MgTi5Ir6 [No. 71] by DFT-r2SCAN -> real part of the dielectric function at 633 nm 17, optical dielectric constant (imaginary part, 633 nm) 31
Nb12RhAu3 [Pmmm] by DFT-r2SCAN -> Drude plasma energy ħΩ_p 2.66 eV, r.m.s. Fermi speed 1.86 ×10⁵ m/s, ρλ 14.8 ×10⁻¹⁶ Ω m², min. plasma freq. 2.57 eV, ω_p,max 2.72 eV, resistivity–mean free path product along the best axis 14.5 ×10⁻¹⁶ Ω m²